Computed values

Q: What does r2SCAN on HSE06 geometries give for a complex of Ba at the Hf position and S at the O position in monoclinic HfO2 (charge -1, spin 1/2, on the O site with 3 Hf at a mean 2.08 Å, about C1 symmetry, nucleus: Hf with 6 O at 2.00 to 2.22 Å and 1 S at 2.51 Å, 2.51 Å from the atom with the most spin) (remark: this charge is never the stable one)?
A: The net spin within the atom's Voronoi cell is 0.003 electrons.

Q: What does r2SCAN on HSE06 geometries give for Ta on Ti's site in rutile TiO2 (P42/mnm) (charge 0, spin 1/2, about C2v symmetry, nucleus: O with 3 Ti at 1.86 to 2.03 Å, 2.03 Å from the atom with the most spin, mean of 2 alike, the lower in isotropic coupling's size of 2 such) (remark: the defect's images may have set the spin's place)?
A: The net spin within the atom's Voronoi cell is 0.009 electrons.

Q: What does PBEsol on HSE06 geometries give for Hg at the Si position in β-Si3N4 (charge 0, spin 1, about Cs symmetry, nucleus: Si with 4 N at 1.72 to 1.73 Å, 1.73 Å from the atom with the most spin)?
A: The net spin within the atom's Voronoi cell is 0.003 electrons.

Q: What does r2SCAN on HSE06 geometries give for Ta at the Al position in 2H-AlN (charge 0, spin 1, about C3v symmetry, nucleus: Al with 4 N at 1.87 to 1.91 Å, 3.31 Å from the atom with the most spin, mean of 3 alike)?
A: The net spin within the atom's Voronoi cell is 0.012 electrons.

Q: What does r2SCAN on HSE06 geometries give for Ga on Ge's site next to a vacancy of Ge in diamond-cubic Ge (Fd-3m) (at the measured lattice, charge -2, spin 1/2, about Cs symmetry, nucleus: Ge with 4 Ge at 2.45 to 2.52 Å, 2.52 Å from the atom with the most spin, mean of 2 alike) (remark: probably depends on the cell's size; sensitive to the k-mesh)?
A: The net spin within the atom's Voronoi cell is 0.059 electrons.

Task: estimate the DD-PBE0 on HSE06 geometries result for Au on Si's site next to interstitial Fe in diamond cubic Si (Fd-3m) (charge +1, spin 1, about Cs symmetry, nucleus: Si with 4 Si at 2.34 to 2.40 Å and 1 Fe at 2.57 Å, 2.57 Å from the atom with the most spin) (remark: may be spin-contaminated).
Answer: net spin within the atom's Voronoi cell 0.026 electrons

Task: estimate the hybrid DFT (HSE06) result for interstitial Mo in 4H-SiC (P63mc) (4H polytype, charge +1, spin 1/2, about C3v symmetry, nucleus: Mo with 6 Si at 2.19 to 2.57 Å and 6 C at 2.19 to 2.31 Å, part of the defect and with the most spin).
Answer: net spin within the atom's Voronoi cell 0.603 electrons, s-orbital spin population in the atom's PAW sphere 0.002 electrons, integrated p spin density inside the atomic PAW sphere 0.001 electrons and Nd↑ − Nd↓ in the atom's PAW sphere 0.517 electrons

Task: estimate the hybrid DFT (HSE06) result for a complex of Si at the Ga position and an As monovacancy in zinc-blende GaAs (charge +1, spin 1/2, about Cs symmetry, nucleus: Ga with 4 As at 2.44 to 2.49 Å, 4.04 Å from the atom with the most spin, mean of 2 alike) (remark: this charge is never the stable one).
Answer: net spin within the atom's Voronoi cell 0.027 electrons, s-orbital spin population in the atom's PAW sphere 0.005 electrons, integrated p spin density inside the atomic PAW sphere 0.018 electrons and Nd↑ − Nd↓ in the atom's PAW sphere 0.003 electrons

Task: estimate the r2SCAN on HSE06 geometries result for Co at the La position in hexagonal La2O3 (P-3m1, trigonal) (charge -1, spin 3/2, about C3v symmetry, nucleus: La with 8 O at 2.35 to 3.24 Å, 5.32 Å from the atom with the most spin).
Answer: net spin within the atom's Voronoi cell 0.003 electrons

Q: What does hybrid DFT (HSE06) give for Co at the Si position in zinc-blende Si0.5Ge0.5 (F-43m, cubic) (an ordered alloy, charge 0, spin 1/2, about C3v symmetry, nucleus: Si with 4 Ge at 2.39 to 2.41 Å, 3.97 Å from the atom with the most spin, mean of 3 alike) (remark: may be spin-contaminated)?
A: The net spin within the atom's Voronoi cell is 0.008 electrons, the s-orbital spin population in the atom's PAW sphere is 0.002 electrons, the integrated p spin density inside the atomic PAW sphere is 0.004 electrons and the Nd↑ − Nd↓ in the atom's PAW sphere is -0.001 electrons.

Task: estimate the hybrid DFT (HSE06) result for Be on Al's site in α-Al2O3 (R-3c) (charge +2, spin 3/2, about C3 symmetry, nucleus: Al with 6 O at 1.85 to 1.97 Å, 1.92 Å from the atom with the most spin, mean of 3 alike).
Answer: net spin within the atom's Voronoi cell -0.005 electrons, s-orbital spin population in the atom's PAW sphere -0.002 electrons, integrated p spin density inside the atomic PAW sphere -0.004 electrons and Nd↑ − Nd↓ in the atom's PAW sphere -0.001 electrons

Task: estimate the r2SCAN on HSE06 geometries result for Os at the Zr position in monoclinic ZrO2 (P2_1/c, monoclinic) (charge +1, spin 3/2, about C1 symmetry, nucleus: Zr with 7 O at 2.04 to 2.35 Å, 3.38 Å from the atom with the most spin).
Answer: net spin within the atom's Voronoi cell 0.009 electrons

Task: estimate the hybrid DFT (HSE06) result for a complex of N at the O position and N at the O position in rutile SnO2 (charge +1, spin 1/2, about C1 symmetry, nucleus: Sn with 5 O at 2.03 to 2.08 Å and 1 N at 2.13 Å, 2.13 Å from the atom with the most spin) (remark: this charge is never the stable one).
Answer: net spin within the atom's Voronoi cell -0.005 electrons, s-orbital spin population in the atom's PAW sphere -0.007 electrons, integrated p spin density inside the atomic PAW sphere -0.006 electrons, Nd↑ − Nd↓ in the atom's PAW sphere 0.001 electrons and f-electron spin density integrated over the atomic PAW sphere 0.003 electrons

Q: What does hybrid DFT (HSE06) give for a complex of Ti at the Hf position and Y at the Hf position in ordered Hf0.5Zr0.5O2 (Pc, monoclinic) (polar orthorhombic phase, Hf and Zr in alternate (001) planes, charge 0, spin 1/2, about C1 symmetry, nucleus: Hf with 7 O at 2.09 to 2.21 Å, 2.13 Å from the atom with the most spin) (remark: a lower, rearranged state exists)?
A: The net spin within the atom's Voronoi cell is -0.008 electrons, the integrated p spin density inside the atomic PAW sphere is -0.001 electrons and the Nd↑ − Nd↓ in the atom's PAW sphere is -0.007 electrons.

Q: What does hybrid DFT (HSE06) give for a complex of a Si-on-Hf antisite and a Si-on-Hf antisite in zircon-type HfSiO4 (charge +2, spin 1, about C1 symmetry, nucleus: Si with 4 O at 1.60 to 1.68 Å, part of the defect, 3.99 Å from the atom with the most spin)?
A: The net spin within the atom's Voronoi cell is 0.000 electrons.

Q: What does PBEsol on HSE06 geometries give for Hf on Si's site next to Sn on Si's site in α-quartz SiO2 (P3221) (charge +1, spin 1/2, about C1 symmetry, nucleus: Sn with 4 O at 1.90 to 2.01 Å, part of the defect, 2.01 Å from the atom with the most spin)?
A: The net spin within the atom's Voronoi cell is -0.008 electrons.

Task: estimate the r2SCAN on HSE06 geometries result for Mg on C's site next to Si on C's site in C (Fd-3m) (charge +1, spin 1/2, about Cs symmetry, nucleus: Si with 3 C at 1.82 Å and 1 Mg at 2.23 Å, part of the defect, 2.38 Å from the atom with the most spin) (remark: probably depends on the cell's size).
Answer: net spin within the atom's Voronoi cell -0.001 electrons